Calculated properties

We ran r2SCAN+rVV10 with HSE06 band edges on hexagonal Nb₂AlC(0001) on stannite Ag₂ZnSnS₄(001) (remark: this method failed a lab check: a barrier's change between two metals on one substrate) and found that its ΦBn is 0.04 eV and its ΦBp is 1.29 eV.
When 4H-SiC covered by a-Si₀.₈Ba₀.₂O₁.₈ is calculated with r2SCAN with hybrid band edges (remark: a learned potential made the glass; this method failed a lab check: barrier for electrons), the conduction-band offset (insulator minus the semiconductor) is 2.246 eV.
When Rh(111)/Ti-terminated Ti₂SC(0001) (211 MAX type) is calculated with r2SCAN+rVV10, the interface distance d_int is 2.18 Å.
We ran r2SCAN+rVV10 on Y(0001)/YF₃(010) (β-YF3 type) (remark: this method failed a lab check: a work of adhesion's change between two substrates) and found that its separation work is 0.90 J/m², its Wad (capped at 2γ_metal) is 0.90 J/m² and its contact angle is 105 deg.
We ran r2SCAN+rVV10 on a film of zircon-type TaBO₄(110) on cubic GaN(110) and found that its ideal work of separation (W_sep) is 1.98 J/m², its shortest interfacial contact distance is 1.88 Å and its interface dipole is 1.00 eV.
When the Ti₂AlC/CdSe(0001) contact is calculated with r2SCAN with HSE06 band edges (remark: this method failed a lab check: a barrier's change between two contacts on one III–V crystal; this method failed a lab check: a barrier's change between two nitrides or other such compounds on Si or Ge), the ΦBn is -0.63 eV and the ΦBp is 2.04 eV.
When amorphous Si0.7Hf0.3O2 on Ga2AsP is calculated with r2SCAN with hybrid band edges (remark: a learned potential made the glass; this method failed its lab check), the conduction-band offset (insulator minus the semiconductor) is 2.829 eV and the valence-band offset (semiconductor minus the insulator) is 3.803 eV.
When Te in place of Si at the interface of Ti5Si3(10-11) on Si(001) (1.69×10¹⁴ per cm²) is calculated with HSE06 (remark: the contact is strongly strained; a lone dopant may differ; an idealized interface; the same calculation in r2SCAN failed its lab check), the segregation energy from bulk Si is -1.49 eV and the ΔE_seg (Ti₅Si₃ bulk → interface) is -0.63 eV.
When Ru(0001)/BN(110) (zinc blende structure) is calculated with r2SCAN+rVV10 (remark: this method failed its lab check), the separation work is 2.02 J/m², the Wad (capped at 2γ_metal) is 2.02 J/m² and the contact angle is 112 deg.
We ran HSE06 + spin-orbit coupling on GaAs/Zn0.25Cd0.75S on GaAs(110) (remark: this method failed a lab check: barrier for electrons) and found that its conduction-band offset (second layer minus the first layer) is -0.422 eV.
When a film of orthorhombic Si₂N₂O(110) on orthorhombic InBr(010) is calculated with r2SCAN+rVV10, the ideal work of separation (W_sep) is 0.89 J/m², the shortest interfacial contact distance is 2.18 Å and the interface dipole is 1.31 eV.
When RuZn3 on β-Ga2O3(100) is calculated with r2SCAN, the interfacial energy per unit area (γ_int) is 1.21 J/m².
When a film of hexagonal BN(0001) on cubic ScAuSn(110) is calculated with r2SCAN+rVV10, the ideal work of separation (W_sep) is 0.36 J/m², the shortest interfacial contact distance is 3.14 Å and the interface dipole is -0.86 eV.
We ran HSE06 + spin-orbit coupling on the Ge/ZnS₀.₂₅Se₀.₅Te₀.₂₅ heterojunction (substrate: GaAs(110)) and found that its valence-band offset (first layer minus the second layer) is 1.175 eV, its theoretical energy gap of the first layer is 0.711 eV and its theoretical energy gap of the second layer is 1.966 eV.
When the Bi(01-12)/monolayer phosphorene junction is calculated with r2SCAN+rVV10, the unrelaxed work of separation W_sep is 0.393 J/m², the vertical distance between the monolayer and the surface is 3.327 Å, the work function Φ of the contact is 4.092 eV and the vacuum-level shift ΔE_vac upon sheet adsorption is 0.347 eV.
We ran dielectric-dependent PBE0 on GaAs covered by a-Si₀.₇Ca₀.₃O₁.₇ (remark: a learned potential made the glass; this method failed its lab check) and found that its theoretical insulator bandgap Eg is 8.223 eV.